First-principles data

S1 Te3 Zr4 (space group Pm)
functional: MACE-MPA-0 (machine-learned potential)
bulk modulus: 94 GPa

YPd (space group Cmcm)
functional: WC
formation enthalpy: -0.92 eV/atom
experiment: YPd (phase not stated): formation enthalpy = -190 kJ/mol (298 K, high temperature calorimetry)

c-BAs, +3% uniaxial strain along [001]
functional: DFT (LDA)
calculated minimum direct band gap: 3.093 eV
experiment: unstrained BAs (F-43m): smallest direct gap = 4.12 eV (298 K, ellipsometry)

Ba4 Cu1 O6 Zn1 (space group C2/m)
functional: PBEsol+DMFT
calculated band gap: 1.95 eV

Al3 As1 In4 N6 (space group R3m)
functional: hybrid DFT (HSE06)
density of electronic states g(E) within roughly 0.4 eV on either side of the Fermi level: 0.037 states/eV per atom

Cd1 H2 O2 (space group Cm)
functional: revPBE0
calculated minimum direct band gap: 4.400 eV

Co1 In4 Ni3 (space group Im-3m)
functional: MACE-MPA-0 (machine-learned potential)
cell volume per atom: 15.5 Å^3/atom

MoO2 (space group R3m)
functional: r2SCAN+D3(BJ)
unit-cell edge length a: 2.803 Å
unit-cell edge length c: 14.85 Å
density ρ: 6.311 g cm⁻³
mean nearest-neighbour (NN) spacing: 2.023 Å
experiment: MoO2 (distorted rutile, P21/c): density = 6.47 g/cm³

Al1 As5 Ga3 In1 (space group Imm2)
functional: DFT (r2SCAN)
remark: without LO-TO splitting
highest-frequency Γ mode without LO–TO splitting: 377 1/cm

Ti2RhPtGa2 (space group P-6m2), +1.6% biaxial strain in the (0001) plane
functional: DFT (r2SCAN)
wavenumber of the lowest-lying optical phonon at the Brillouin zone centre (negative if imaginary): 48.70 1/cm

Ir1 Mo2 Rh1 (space group P4/mmm)
functional: PET-MAD-S 1.6 (machine-learned potential)
formation enthalpy: -0.22 eV/atom

F1 Li1 O4 S1 Zn1 (space group C2/c)
functional: DFT (r2SCAN)
remark: without LO-TO splitting
highest-frequency Γ mode without LO–TO splitting: 1159 1/cm